Simulation summary

According to rev-vdW-DF2, the band of the O-H stretch of hydrogen-bonded OH bonded to Si (the higher in wavenumber of 2 such; one mode per cell) at the reacting site after the step O-H* + Hf(OMe)4 → O-Hf(OMe)3* + MeOH on α-cristobalite SiO2(101) surface with 4.9 single silanol groups per nm² (1.6 nm² cell) (remark: the product may have lower forms) has a mean bond length ⟨r⟩ of the stretching bonds of 0.993 Å.

At the rev-vdW-DF2 level, the inward C diffusion step at the Al3Sc(111) surface terminated by Al and Sc (1.1 C atoms/nm², from its most stable site on the surface to that up to 2.15 Å deep) (remark: not checked against measurements) shows an overall energy barrier without zero-point correction of 0.68 eV, a ZPE correction to the activation energy of -0.02 eV and an attempt frequency ν0 (T = 300 °C) of 6.3e+12 s⁻¹.